Stillinger-Weber (force field) gives Zn2Cd4SeS3Te2 in C2, monoclinic (ε_biax = -1.5% in the (001) plane) an energy relative to the unstrained structure of 3.175 meV atom⁻¹ and a half-trace of the in-plane stress tensor (compression negative) of -1.310 GPa.